- bare α-Al$_2$O$_3$ (0001) substrate, Nb atom (bonded to 5 Cl, and to 3 O of the surface) of intact adsorbed NbCl5, surface concentration Γ = 0.73 nm⁻²: PBEsol ΔSCF on r2SCAN+rVV10 geometries (remark: not checked against measurements; at best metastable, as a reacted form is lower; less sure, as electrons probably drifted into a level that the hole pulls down; less sure for a transition metal in a compound) shift in Nb 3d5/2 core ionisation energy relative to niobium attached to 5 Cl in NbCl$_5$ gas -1.67 eV
- reaction SiH$_4$* → SiH$_3$* + H* on Si-terminated IrSi(011) (axes b < a < c) precovered with 8.9 Cl per nm², supercell area of 1.57 nm²: RPBE//rev-vdW-DF2 (remark: any barrier to entering the layer is left out) transition-state energy relative to the gas-phase reactant 1.26 eV
- a-Si$_3$N$_4$ (NH$_2$ areal density = 4.3 nm⁻², NH areal density = 4.3 nm⁻²), etch step (*N)2SiF2 + HF(g) + H2O(g) → (*N)SiF3 + *NH + H2O(g) (HF breaking the Si-N back bond, with H2O as the proton's relay; once the site has reacted with 1 HF), Si site with initial bond lengths Si-F 1.59, 1.61 Å and Si-N 1.73, 1.75 Å, breaking the 1.73 Å bond, 1.16 nm² cell: r2SCAN+rVV10 (remark: a proton is already shared or passed in the adsorbed state; one patch of a glass that a learned potential made; one site of one small amorphous model; the surface is metastable, as it has a lower form) ZPE correction to the activation energy from the adsorbed state 0.00 eV, E$_{coads}$(with ZPE) − E$_{coads}$(without ZPE) for both molecules before reaction 0.17 eV
- V_Si + 2 H near the Si$_4$O$_5$N$_2$/Si(001) interface, Si side of interface 1, d = 1.0 Å: HSE06 hybrid DFT (remark: one site in one model; this method missed its lab check) isotropic Si-29 hyperfine coupling constant of the atom with the largest spin density, charge state -1 -393.9 MHz
- gaseous SeMe(NiPr2), name: (diisopropylamido)(methyl)selenium: PBE0-D3(BJ)//ωB97X-D3(BJ) (remark: not checked against measurements) vertical ionization energy 7.63 eV, EA_ad (anion is a loosely bound fragment complex) 0.21 eV, vertical detachment energy of the anion (weakly bound fragments) 2.06 eV
- tetragonal TiBaO$_3$, Mn at the Ti position: DD-RSH-CAM (remark: the perfect host is probably unstable at 0 K) d$_{NN}$(Mn–O) at q = +1 1.79 angstrom, Mn dopant offset from the lattice site at q = +1 0.15 angstrom, d$_{NN}$(Mn–O) at q = 0 1.81 angstrom, Mn dopant offset from the lattice site at q = 0 0.09 angstrom, d$_{NN}$(Mn–O) at q = -1 1.96 angstrom, Mn dopant offset from the lattice site at q = -1 0.09 angstrom
- P42/nmc tetragonal HfO$_2$, La on 12.5% of cation sites, compensating O vacancies on 3.12% of O sites, epitaxially strained to the (001) plane of the polar phase at +2% biaxial strain, in its own lowest-energy orientation, single Hf$_{28}$La$_4$O$_{62}$ SQS: r2SCAN+rVV10 (remark: this method missed its lab check; the tetragonal cell is distorted, and is tetragonal only on average) one third of the trace of the static dielectric tensor at fixed strain 30.2, static permittivity normal to the film at fixed strain, with its fourfold axis in the film's plane 36.3, lowest principal static κ at fixed strain 22.1, intermediate principal static dielectric constant at constant strain 28.6, ε$_{max}$^S (static, largest principal value) 39.8
- bare In0.5Ga0.5As(110), surface In atom (bonded to 3 As, and to Cl of the adsorbate; 0.3 Å below the adsorbate-free surface's top heavy atom) beside reacted HCl (split into Cl (on In) and H (on As)), coverage 0.69 per nm²: PBEsol ΔSCF on r2SCAN+rVV10 geometries (remark: its lab check passed, but had no case like this; the alloy is an ordered stand-in; other products may be lower) binding energy offset of the indium 3d5/2 photoemission peak from the substrate's own peak -0.18 eV
- amorphous oxide with a metal composition of In:Ga:Zn = 3:2:1, Ga atom (bonded to 4 O at 1.87 to 1.93 Å), pristine, quenched model 4: LAK on r2SCAN geometries (remark: such values missed their lab check; a learned potential made the glass) ⁷¹Ga quadrupolar coupling constant C_Q 12.1 MHz
- NiSi(010) slab with one Ir atom substituted at the Ni site 5.0 Å below its Ni/Si-terminated surface, cell edges b₀ < a₀ < c₀: rev-vdW-DF2 Δz of Ir from the topmost clean-surface atoms (positive outward) -4.95 angstrom, Ir offset from the lattice site 0.04 angstrom, d$_{min}$(Ir–Si) 2.35 angstrom, d$_{min}$(Ir–Ni) 2.69 angstrom, Ir Bader charge -1.59 e, greatest distance moved by a host atom 0.12 angstrom
- H-terminated Ge$_{0.875}$Sn$_{0.125}$(001)-(2×1) apart from the reaction site, pseudomorphically strained to Ge (−1.9%), reaction Si2H6(g) → SiH3* + SiH3* (dissociative adsorption) at the two atoms of one dimer (bare Ge and bare Ge), 2.56 nm² supercell: r2SCAN+rVV10 (remark: not checked against measurements; one random arrangement of the alloy) binding energy before reaction (negative if bound) -0.43 eV, reaction energy with the separated reactants as the zero of energy, to the product -2.01 eV
- polar o-Hf$_{0.5}$Zr$_{0.5}$O$_2$ with 6.25% of the cations replaced by Ca and 3.12% of the O sites left vacant as compensation, (111) layer under equibiaxial strain of -2%, one Hf$_{15}$Zr$_{15}$Ca$_2$O$_{62}$ special quasi-random cell, domain-wall-free switching with interchange of spacer and polar sublayers: r2SCAN+rVV10 (remark: not checked against measurements) polarization reversal barrier 61.7 meV per formula unit, E$_{reversed}$ − E$_{initial}$ (dopants fixed in place) 52.9 meV per formula unit, half the switched polarization along c 49.3 μC/cm², out-of-plane spontaneous polarization 29.3 μC/cm²
- bixbyite In2O3 (Ia-3), Ga on In's site next to a vacancy of In, on the In site with 6 O neighbours at a mean 2.19 Å and the In site with 6 O neighbours at a mean 2.19 Å, net spin 1 μB at charge 0 and 0 μB at charge -1: HISS + one-dimensional multiphonon theory with HSE06 coupling (remark: such values missed their lab check badly, and real capture can be far faster) direct multiphonon electron capture cross-section at 300 K, charge state 0 1.9e-17 cm²
- amorphous SnO$_2$ network, one H2 molecule, at one cell's bottleneck, in a ring of 4 Sn and 4 O atoms, centred 1.82 Å from the nearest atom of the undisturbed glass, closest contact H to O 1.87 Å: r2SCAN on r2SCAN+rVV10 geometries (remark: not checked against measurements; a learned potential made the glass; bonds of the glass change; for the intact gas, which may also react with the glass) E$_{TS}$ − E$_{gas}$ for permeation (TS: highest point of the easiest path through the glass, gas: free-gas reference state) 2.08 eV, activation energy for diffusion, from the most stable site to the top of the easiest path through the glass 1.70 eV
- GaF$_3$(01$\bar{1}$2), fivefold site, ligand transfer F* + BCl3 → Cl* + BFCl2, which hands Cl to a top Ga atom (originally bonded to 5 F; already with 2 Cl in place of as many F), 2.01 nm² supercell: r2SCAN+rVV10 zero-point energy correction to the pre-reaction adsorption energy 0.04 eV
- cubic La2O3 (Ia-3), Ag on La's site, on the 24d site with 6 O neighbours at a mean 2.45 Å: HSE06 hybrid DFT (remark: less sure for a partly filled d or f shell; r2SCAN misplaces the host's 4f levels; a charge may not be stable; the host's gap may be too narrow) acceptor level (0/−) above E$_v$ 1.66 eV, acceptor level (0/−) below E$_c$ 3.28 eV, double acceptor level (−/2−) above E$_v$ 1.67 eV, double acceptor level (−/2−) below E$_c$ 3.28 eV, transition level (2−/4−) above E$_v$ 4.71 eV, transition level (2−/4−) below E$_c$ 0.23 eV
- bare GaAs(110) following fluorine adsorption, 13.3 × 10¹⁴ cm⁻² F added, reaction HF(g) → F(surface) + 1/2 H2(g), 1.35 nm² supercell: r2SCAN+rVV10 (remark: this method missed its lab check on metals; a rebuilt layer, which a real surface needn't reach) mean ΔE$_{rxn}$ from zero up to this coverage -0.73 eV
- thermal ALD of CuAl on Al/Cu-terminated η2-CuAl(001) (axes b < c < a) from Cu(dmap)2, then Al(CH3)3, then H2, doses: 10 Pa for 2 s then 100 Pa for 10 s then 100 Pa for 10 s, with 5 s purges, dmap: 1-dimethylamino-2-propoxide: a mean-field microkinetic model on r2SCAN+rVV10//rev-vdW-DF2 (worse than guessing on published processes) (remark: this model missed its lab check; growth from the precursor alone may be false; the precursor already loosens a ligand as it lands; the model has no sink for the precursor's carbon, so any that stays limits growth; saturation is unsure, as dense layers rebuild the surface; unlimited, CVD-like growth from an endless supply of gas, with solid C favoured) net areal density of Al atoms added per cycle at 400 °C 300 atoms/nm², net areal density of Cu atoms added per cycle at 400 °C 280 atoms/nm²
- HfO2 (Pca21), Si on Hf's site next to Sr on Hf's site, in its lowest form at each charge: HSE06 hybrid DFT (remark: not checked against measurements) ΔE$_{form}$ at ε$_{vol}$ = -1.5% (hydrostatic), q = -2, E$_F$ at VBM 215 meV, ΔE$_{form}$ at ε$_{vol}$ = +1.5% (hydrostatic), q = -2, E$_F$ at VBM -227 meV, ΔE$_{form}$ (-2% biaxial strain, (001) plane, q = -2, E$_F$ at VBM) 226 meV, ΔE$_{form}$ (+2% biaxial strain, (001) plane, q = -2, E$_F$ at VBM) -488 meV, ΔE^f (q = -2, E$_F$ = E$_v$, σ ∥ [100], ε = -1%) 18 meV, ΔE^f (q = -2, E$_F$ = E$_v$, σ ∥ [100], ε = +1%) -35 meV
- I-adsorbed Ru(10$\bar{1}$0) (θ = 1.1 I/nm², initially adsorbate-free surface), reaction 1/2 I2(g) → I(surface), 0.92 nm² supercell: rev-vdW-DF2//r2SCAN+rVV10 (remark: r2SCAN+rVV10 missed its lab check; r2SCAN+rVV10's magnetism here may be an artefact) mean ΔE$_{rxn}$ from zero up to this coverage -2.41 eV
- pristine (111) facet of Pt, ordered monolayer of the phosphonic acid C8H19O3P (R-PO(OH)2 → RPO3H* + ½ H2, R = octyl), grafting density 4.28 molecules/nm², 2 per simulation cell: rev-vdW-DF2 (remark: this kind of calculation missed its lab check; includes a rearrangement of the surface) d$_{SAM}$ (top uncoated-surface atom to top adsorbate atom, excl. H) 10.7 angstrom
- loss of one H⁺ and 2 H$_2$O from [Hg(C$_3$H$_4$N$_2$)(H$_2$O)$_5$]²⁺ to give [Hg(C$_3$H$_4$N$_2$)(OH)(H$_2$O)$_2$]⁺ in aqueous solution, ligand, in any protonation state: imidazole: ωB97M-V/SMD//B3LYP-D4 with 12 explicit outer waters (remark: this method missed its lab check; the method's mean absolute error on like measurements is 1.6 log units) pK_a at 25 °C 3.7, standard Gibbs free energy of reaction at 25 °C 21.1 kJ/mol
- alpha-quartz SiO2 (P3221), Al on Si's site next to B on Si's site, in its lowest form at each charge: HSE06 hybrid DFT (remark: not checked against measurements) relaxation volume for q = -1, E$_F$ at the VBM -1.8 Å^3, relaxation volume of the defect with charge -1, electron chemical potential at the CBM -18.6 Å^3
- a single Co adatom on bare rutile TiO2(110), unreacted with the surface: DFT (PBEsol) (remark: the same calculation in r2SCAN+rVV10 missed its lab check; an atom lies within the surface; depends on the slab's thickness) adsorption energy relative to the isolated gas-phase atom (positive = exothermic) 4.08 eV